Simulation summary

* Ru(0001), with a quarter layer of O in hcp hollows (2×2), surface Ru atom (bonded to 9 Ru, and to N and Si of the adsorbate; 1.2 Å below the adsorbate-free surface's top heavy atom) beside reacted SiH2(NEt2)2 (split into C8H20N2Si (on O and Ru) and 2 × H (on Ru)), coverage 0.57 per nm²: RPBE ΔSCF on r²SCAN+rVV10 geometries (remark: its lab check passed, but had no case like this; other products may be lower) core-level Ru 3d5/2 binding energy (from the Fermi level, calibrated to one measured line) 279.89 eV, core-level Ru 3d5/2 binding-energy shift (relative to the substrate's own line) -0.10 eV